DFT results

At the r2SCAN+rVV10 level, catangasite (Ca3Ga3TaSi2O14) in No. 150 shows a formation enthalpy of -2.96 eV atom⁻¹.

According to r2SCAN+D3, rock-salt strontium sulphide in No. 225 has a formation enthalpy of -2.51 eV atom⁻¹. In experiments on it, the formation enthalpy is -472.4 kJ/mol, or -2.448 eV/atom (298 K).

According to PBE, brucite magnesium dihydroxide in No. 164 has a formation enthalpy of -1.72 eV atom⁻¹. Experimentally, Mg(OH)2 (P-3m1) has a formation enthalpy of -924.5 kJ/mol (brucite, 298 K, calorimetry).

At the HSEsol level, La3Si2 in No. 127 shows a formation enthalpy of -0.72 eV atom⁻¹.